First-principles data

DFT (r2SCAN) predicts that an In atom (with a share of the trapped electrons; neighbours O at 2.12, 2.18 and 2.50 Å; nearest metal Zn at 2.68 Å; 3.03 Å from the defect) at an O vacancy holding one H (charge -1; as H on metal; the missing O was bonded to 2 In and 2 Zn; nearest metals Zn at 1.9 Å, In at 2.1 Å, Zn at 2.7 Å, In at 3.0 Å and Ga at 3.2 Å) in amorphous indium gallium zinc oxide with an atomic ratio of In:Ga:Zn = 1:1:2 (remark: a learned potential made the glass; metals trap two of the electrons, and in HSE06 such forms are almost never as stable as charge +1) has an excess s-electron population in the atomic sphere over that of the same atom in the absence of the defect of 0.32.

DFT (r2SCAN) gives an In atom (with a share of the trapped electrons; neighbours O at 2.12, 2.15, 2.19 and 2.23 Å; nearest metal In at 2.91 Å; 5.06 Å from the defect) at an O vacancy holding one H (charge -1; as H on metal; the missing O was bonded to 3 In and 1 Ga; nearest metals In at 1.9 Å, In at 2.0 Å, Ga at 2.1 Å, In at 2.7 Å and Ga at 3.7 Å) in a-In-Ga-O (cation ratio In:Ga = 3:1) (remark: a learned potential made the glass; it may ionize in a larger cell; metals trap two of the electrons, and in HSE06 such forms are almost never as stable as charge +1) an excess s-electron population in the atomic sphere over that of the same atom in the absence of the defect of 0.09.

DFT (r2SCAN) predicts that an In atom (with a share of the trapped electrons; neighbours O at 2.05, 2.12 and 2.35 Å; nearest metal In at 2.77 Å; 2.67 Å from the defect) at interstitial H (charge -1; as a hydroxyl; nearest metals Zn at 2.4 Å, Zn at 2.5 Å, In at 2.7 Å, In at 2.8 Å and In at 3.0 Å) in amorphous In-Zn oxide (In:Zn = 2:1) (remark: a learned potential made the glass; metals trap two of the electrons, and in HSE06 such forms are almost never as stable as charge +1; includes a lasting rearrangement of the glass) has an excess s-electron population in the atomic sphere over that of the same atom in the absence of the defect of 0.15.

DFT (r2SCAN) gives a Zn atom (with a share of the trapped electrons; neighbours O at 1.96 and 1.98 Å; H at 2.00 Å; nearest metal Ga at 2.47 Å; 1.53 Å from the defect) at an O vacancy holding one H (charge -1; as H on metal; the missing O was bonded to 1 In, 1 Ga and 1 Zn; nearest metals Zn at 1.5 Å, Ga at 1.8 Å, In at 2.0 Å, Ga at 2.7 Å and Zn at 3.5 Å) in amorphous In-Ga-Zn oxide (In:Ga:Zn = 2:1:1) (remark: a learned potential made the glass; the structure isn't a minimum in HSE06; it may ionize in a larger cell; metals trap two of the electrons, and in HSE06 such forms are almost never as stable as charge +1) an excess s-electron population in the atomic sphere over that of the same atom in the absence of the defect of 0.07.

DFT (r2SCAN) predicts that a Ga atom (with a share of the trapped electrons; neighbours O at 1.87, 1.87 and 1.94 Å; nearest metal Ga at 2.39 Å; 1.63 Å from the defect) at an O vacancy with one H 2.2 Å away (charge -1; as H on metal; the missing O was bonded to 2 Ga and 1 Zn; the metals nearest to the vacant site are Ga at 1.6 Å, Ga at 1.7 Å, Zn at 2.4 Å, Ga at 3.0 Å and Ga at 3.1 Å) in a-Ga-Zn-O (cation ratio Ga:Zn = 5:1) (remark: a learned potential made the glass; metals trap two of the electrons) has an excess s-electron population in the atomic sphere over that of the same atom in the absence of the defect of 0.11.

DFT (r2SCAN) gives a Zn atom (with a share of the trapped electrons; neighbours O at 1.99, 2.02 and 2.02 Å; nearest metal Ga at 2.62 Å; 1.97 Å from the defect) at an O vacancy with one H 2.2 Å away (charge -1; as H on metal; the missing O was bonded to 1 Ga and 3 Zn; the metals nearest to the vacant site are Ga at 1.5 Å, Zn at 1.7 Å, Zn at 1.8 Å, Zn at 2.0 Å and Ga at 3.3 Å) in a-Ga-Zn-O (cation ratio Ga:Zn = 1:1) (remark: a learned potential made the glass; metals trap two of the electrons) an excess s-electron population in the atomic sphere over that of the same atom in the absence of the defect of 0.06.

DFT (r2SCAN) predicts that a Zn atom (with a share of the trapped electrons; neighbours O at 1.95, 1.99 and 2.08 Å; nearest metal Zn at 2.48 Å; 1.68 Å from the defect) at an O vacancy (charge 0; the missing O was bonded to 4 Zn; nearest metals Zn at 1.6 Å, Zn at 1.7 Å, Zn at 1.8 Å, Zn at 2.4 Å and Zn at 3.4 Å) in a-In-Zn-O (cation ratio In:Zn = 1:2) (remark: a learned potential made the glass) has an excess s-electron population in the atomic sphere over that of the same atom in the absence of the defect of 0.05.

DFT (r2SCAN) gives an In atom (with a share of the trapped electrons; neighbours O at 2.10, 2.17, 2.24, 2.37 and 2.49 Å; nearest metal In at 3.07 Å; 1.82 Å from the defect) at an O vacancy with one H 2.2 Å away (charge -1; as H on metal; the missing O was bonded to 2 In and 1 Zn; the metals nearest to the vacant site are In at 1.6 Å, In at 1.8 Å, Zn at 2.3 Å, In at 3.2 Å and In at 3.3 Å) in amorphous In-Zn oxide (In:Zn = 1:1) (remark: a learned potential made the glass; the structure isn't a minimum in HSE06; it may ionize in a larger cell; metals trap two of the electrons, and in HSE06 such forms are almost never as stable as charge +1) an excess s-electron population in the atomic sphere over that of the same atom in the absence of the defect of 0.06.

DFT (r2SCAN) gives a Ga atom (with a share of the trapped electrons; neighbours O at 1.83, 1.90 and 1.90 Å; nearest metal In at 2.59 Å; 2.18 Å from the defect) at an O vacancy (charge 0; the missing O was bonded to 2 In, 1 Ga and 1 Zn; nearest metals In at 1.9 Å, Ga at 2.2 Å, Zn at 2.4 Å, In at 2.8 Å and Ga at 3.5 Å) in amorphous indium gallium zinc oxide with an atomic ratio of In:Ga:Zn = 2:3:1 (remark: a learned potential made the glass) an excess s-electron population in the atomic sphere over that of the same atom in the absence of the defect of 0.09.

DFT (r2SCAN) gives an In atom (with a share of the trapped electrons; neighbours O at 2.19, 2.19, 2.27, 2.36 and 2.40 Å; nearest metal Ga at 2.74 Å; 2.23 Å from the defect) at an O vacancy holding one H (charge -1; as H on metal; the missing O was bonded to 1 In and 2 Ga; nearest metals Ga at 1.7 Å, Ga at 1.9 Å, In at 2.2 Å, In at 3.2 Å and Ga at 3.5 Å) in amorphous In-Ga oxide (In:Ga = 1:2) (remark: a learned potential made the glass; the structure isn't a minimum in HSE06; metals trap two of the electrons, and in HSE06 such forms are almost never as stable as charge +1) an excess s-electron population in the atomic sphere over that of the same atom in the absence of the defect of 0.08.

DFT (r2SCAN) predicts that an In atom (with a share of the trapped electrons; neighbours O at 2.08, 2.10 and 2.23 Å; nearest metal Zn at 2.66 Å; 1.57 Å from the defect) at an O vacancy with one H 3.5 Å away (charge -1; as H on metal; the missing O was bonded to 1 In and 3 Zn; the metals nearest to the vacant site are In at 1.6 Å, In at 1.8 Å, Zn at 2.0 Å, Zn at 3.6 Å and In at 3.9 Å) in non-crystalline InGaZnO4 formed by cooling at 270 kelvin per picosecond (remark: a learned potential made the glass; metals trap two of the electrons, and in HSE06 such forms are almost never as stable as charge +1; includes a lasting rearrangement of the glass) has an excess s-electron population in the atomic sphere over that of the same atom in the absence of the defect of 0.17.

DFT (r2SCAN) gives an In atom (with a share of the trapped electrons; neighbours O at 2.13, 2.27, 2.31, 2.34 and 2.49 Å; nearest metal Zn at 2.78 Å; 1.79 Å from the defect) at an O vacancy with one H 2.3 Å away (charge -1; as H on metal; the missing O was bonded to 1 In and 2 Zn; the metals nearest to the vacant site are Zn at 1.5 Å, Zn at 1.6 Å, In at 1.8 Å, In at 3.0 Å and In at 3.7 Å) in a-In-Zn-O (cation ratio In:Zn = 5:1) (remark: a learned potential made the glass; it may ionize in a larger cell; metals trap two of the electrons, and in HSE06 such forms are almost never as stable as charge +1) an excess s-electron population in the atomic sphere over that of the same atom in the absence of the defect of 0.12.

DFT (r2SCAN) predicts that a Ga atom (with a share of the trapped electrons; neighbours O at 1.85, 1.89 and 1.91 Å; nearest metal Ga at 2.60 Å; 1.71 Å from the defect) at an O vacancy (charge 0; the missing O was bonded to 3 Ga; nearest metals Ga at 1.4 Å, Ga at 1.7 Å, Ga at 2.4 Å, Ga at 3.5 Å and In at 3.6 Å) in amorphous In-Ga-Zn oxide (In:Ga:Zn = 1:4:1) (remark: a learned potential made the glass) has an excess s-electron population in the atomic sphere over that of the same atom in the absence of the defect of 0.08.

DFT (r2SCAN) gives a Ga atom (with a share of the trapped electrons; neighbours O at 1.90, 1.90 and 1.94 Å; nearest metal Ga at 2.65 Å; 1.55 Å from the defect) at an O vacancy (charge 0; the missing O was bonded to 3 Ga; nearest metals Ga at 1.5 Å, Ga at 1.6 Å, Ga at 2.1 Å, Ga at 3.3 Å and Ga at 3.4 Å) in a-In-Ga-O (cation ratio In:Ga = 1:5) (remark: a learned potential made the glass) an excess s-electron population in the atomic sphere over that of the same atom in the absence of the defect of 0.10.